Crystal  Space group  System  Theory  Remark  Result
V5NbC4  P4/m, No. 83  -  HSE06 hybrid DFT  doubtful  Voigt–Reuss–Hill shear modulus 175.4 GPa; VRH Poisson's ratio 0.262; isotropic aggregate VP 8.914 km s⁻¹; isotropic aggregate VS 5.060 km s⁻¹; Debye characteristic temperature from elastic data 788.4 K
Ti2In  I4/mmm  Zr substituting for Ti, 1 in 18  DFT (PBEsol)  -  ΔE_sub 0.2 eV
CaSr9Si6  C2/m, No. 12  neutral strontium-site vacancy (site 1 of 3), 32-site supercell  HSE06 hybrid DFT  -  N(E) within ~0.4 eV of EF 0.487 states/eV per atom
ZrHfN2O  I4mm, No. 107  -  r2SCAN meta-GGA  -  length of lattice vector a 4.002 Å; cell length c 10.96 Å
V2Sc(110) surface  I4/mmm, No. 139  11.2 Å thick layer  DFT (PBEsol)  -  E_vac − EF 4.0 eV
RhNi3  Pm-3m  -  HSE06 hybrid DFT  -  N(E) within ~0.2 eV of EF 0.428 states/eV per atom; electron spin polarization in an energy window around EF -60.25 %; largest on-site spin moment 1.118 Bohr magnetons
MgGa2  I4/mmm  (110) surface, 10.7 Å film  r2SCAN+SOC  -  E_vac − EF 3.8 eV
Al2CuAgTe4(100) surface  I-42m, No. 121  9.1 Å thick layer  HSEsol  -  EA 4.2 eV
TaNb2Co9  -  (0001) film, about 12 Å thick (on the ordered crystal's own axes), with Pt for the outermost Co  optB86b-vdW  -  net magnetization 0.2 Bohr magnetons per atom
Au  Im-3m  Ni substituting for Au, 6.25% Ni  TPSS  -  N(E) within ~0.4 eV of EF 0.416 states/eV per atom
FeMo2B2  P4/mbm, No. 127  -  HSE06 hybrid DFT  -  N(E) within ~0.4 eV of EF 0.376 states/eV per atom; electron spin polarization in an energy window around EF 20.75 %; largest on-site spin moment 2.847 Bohr magnetons
Sc2S3  Fddd, No. 70  antimony-for-sulfur substitution (site 2 of 2), 1 of 24 replaced  HSE06 hybrid DFT  doubtful: it includes the strain energy of another functional's geometry  ΔE_sub 3.8 eV
Ca3ZnO  R-3m  F substituting for O, 1 in 7  r2SCAN meta-GGA  -  N(E) within ~0.4 eV of EF 0.554 states/eV per atom
VTl2AgCl6  -  slab cut parallel to the (10-10) plane, roughly 12 angstroms thick, using the ordered phase's crystallographic axes, outermost chlorine atoms replaced by fluorine  DFT (PBEsol)  -  net magnetization 0.2 Bohr magnetons per atom
Ni2V2O7  C2/m  N substituting for O (2-fold site), 1 in 21  r2SCAN+rVV10  -  net spin magnetisation per cell 11 Bohr magnetons; largest on-site spin moment 1.653 Bohr magnetons
Ag2BeI4  I-42m, No. 121  -  DFT (PBEsol)  without LO-TO splitting  highest-frequency Γ mode without LO–TO splitting 435 cm^-1
TaCs3O4  I-42m, No. 121  -  HSE12s  -  computed electronic band gap 4.7 eV
CaMg2S3  P-3m1  -  PBEsol+D3  -  electron band mass 0.47 m0
BiSb7  R3m  -  DFT (PBEsol)  -  mean atomic volume 31 Å^3/atom
BiSc5Se4  Immm, No. 71  neutral scandium-site vacancy (site 3 of 3), 30-atom supercell, elemental reference states  SevenNet-0 (machine-learned potential)  -  defect formation energy 0.6 eV
Fe2NiGa  I4/mmm  (100) surface, 5.2 Å film  DFT (PBEsol)  -  surface energy γ 2.4 J m-2
Hf4CN  I4_1md, No. 109  boron-for-nitrogen substitution, 1 of 6 replaced  DFT (PBEsol)  -  N(E) within ~0.4 eV of EF 0.521 states/eV per atom
Al3InP3Sb  Pm, No. 6  -  GAM  -  mean atomic volume 24 Å^3/atom
SnPt2Y2(100) surface  P4/mbm, No. 127  3.8 Å thick layer  r2SCAN meta-GGA  doubtful  E_vac − EF 3.3 eV